Calculated properties

Calculations on Sn3Se in Pmm2, #25 with r2SCAN+rVV10 yield a density of states at the Fermi level with spin-orbit coupling of 0.36 per eV per atom.
With r2SCAN meta-GGA, we obtain for Pt5InSb in P4/mmm, #123 a density of states at the Fermi level with spin-orbit coupling of 0.20 per eV per atom.
Calculations on YPt7Ge2 in I4/mmm with r2SCAN meta-GGA yield a density of states at the Fermi level with spin-orbit coupling of 0.28 per eV per atom.
With r2SCAN meta-GGA, we obtain for Hf3Ni4As4 in Pm, #6 a density of states at the Fermi level with spin-orbit coupling of 0.14 per eV per atom.
With r2SCAN meta-GGA, we obtain for Cr5Te4Se4 in C2/m, #12 a density of states at the Fermi level with spin-orbit coupling of 0.32 per eV per atom.
Calculations on WGe2 in I4/mmm, #139 with r2SCAN meta-GGA yield a density of states at the Fermi level with spin-orbit coupling of 0.20 per eV per atom.
Calculations on Ac2AgO4 in I4/mmm, #139 with r2SCAN meta-GGA yield a density of states at the Fermi level with spin-orbit coupling of 0.08 per eV per atom.
Calculations on BaPd2BiAs in P21/m, #11 with r2SCAN meta-GGA yield a density of states at the Fermi level with spin-orbit coupling of 0.49 per eV per atom.
Calculations on ordered Ba1.5Sr0.5Sb in Immm, #71 with r2SCAN+rVV10 yield a density of states at the Fermi level with spin-orbit coupling of 0.51 per eV per atom.
Calculations on TaMnNi14 in P4/mmm with r2SCAN meta-GGA yield a density of states at the Fermi level with spin-orbit coupling of 1.10 per eV per atom and an E_coh with spin-orbit coupling of 4.76 eV/atom.
Calculations on Nb2WSe2S4 in Cm with r2SCAN+rVV10 yield a density of states at the Fermi level with spin-orbit coupling of 0.59 per eV per atom.
Calculations on Ti3VIr6 in P21/m with r2SCAN meta-GGA yield a density of states at the Fermi level with spin-orbit coupling of 0.58 per eV per atom and an E_coh with spin-orbit coupling of 6.44 eV/atom.
With r2SCAN meta-GGA, we obtain for CaHfCu2 in P4/mmm, #123 a density of states at the Fermi level with spin-orbit coupling of 0.62 per eV per atom and an E_coh with spin-orbit coupling of 4.04 eV/atom.
Calculations on Zr5InSn3 in P63/mcm, #193 with r2SCAN meta-GGA yield a density of states at the Fermi level with spin-orbit coupling of 0.61 per eV per atom.
Calculations on Pd12Cu6Au in R-3, #148 with r2SCAN meta-GGA yield a density of states at the Fermi level with spin-orbit coupling of 1.05 per eV per atom.
Calculations on Ba4Ta3VO12 in Im-3m, #229 with r2SCAN+U yield a density of states at the Fermi level with spin-orbit coupling of 0.15 per eV per atom.
Calculations on Y10Ga3Sb3 in P-62m, #189 with r2SCAN meta-GGA yield a density of states at the Fermi level with spin-orbit coupling of 0.45 per eV per atom.
Calculations on PrCuPb in P63/mmc, #194 with r2SCAN meta-GGA yield a density of states at the Fermi level with spin-orbit coupling of 0.25 per eV per atom.
Calculations on HfNi5Pt6 in Cmmm, #65 with r2SCAN meta-GGA yield a density of states at the Fermi level with spin-orbit coupling of 0.88 per eV per atom and an E_coh with spin-orbit coupling of 5.36 eV/atom.
With r2SCAN meta-GGA, we obtain for Mg2Au4ZnIn in R-3m, #166 a density of states at the Fermi level with spin-orbit coupling of 0.27 per eV per atom.
Calculations on Ca3PdPt6B2 in R-3m, #166 with r2SCAN meta-GGA yield a density of states at the Fermi level with spin-orbit coupling of 0.20 per eV per atom.
With r2SCAN meta-GGA, we obtain for Fe2NiIr5 in I4/mmm, #139 a density of states at the Fermi level with spin-orbit coupling of 0.80 per eV per atom and an E_coh with spin-orbit coupling of 5.80 eV/atom.
With r2SCAN meta-GGA, we obtain for Mn2Pt9Bi in P4/mmm, #123 a density of states at the Fermi level with spin-orbit coupling of 0.65 per eV per atom.
With r2SCAN+rVV10, we obtain for NiPdTe6 in R-3 a density of states at the Fermi level with spin-orbit coupling of 0.40 per eV per atom.
With r2SCAN meta-GGA, we obtain for Sc2Rh5AuB2 in P4/mbm a density of states at the Fermi level with spin-orbit coupling of 0.47 per eV per atom.
With r2SCAN+rVV10, we obtain for BiCu2Se3 in C2/m, #12 a density of states at the Fermi level with spin-orbit coupling of 0.64 per eV per atom.
With r2SCAN meta-GGA, we obtain for SrHg2 in P6/mmm, #191 a density of states at the Fermi level with spin-orbit coupling of 0.54 per eV per atom.
Calculations on Ba7PtAu3 in Cm, #8 with r2SCAN meta-GGA yield a density of states at the Fermi level with spin-orbit coupling of 0.74 per eV per atom.
With r2SCAN meta-GGA, we obtain for YHfNi2As2 in P63/mmc, #194 a density of states at the Fermi level with spin-orbit coupling of 0.38 per eV per atom.
With r2SCAN meta-GGA, we obtain for YMg11Pt in C2/m, #12 a density of states at the Fermi level with spin-orbit coupling of 0.49 per eV per atom and an E_coh with spin-orbit coupling of 2.35 eV/atom.
Calculations on TiVW2 in F-43m with r2SCAN meta-GGA yield a density of states at the Fermi level with spin-orbit coupling of 0.76 per eV per atom and an E_coh with spin-orbit coupling of 6.15 eV/atom.
Calculations on La5Co2Te2 in Cmcm with r2SCAN+rVV10 yield a density of states at the Fermi level with spin-orbit coupling of 0.61 per eV per atom.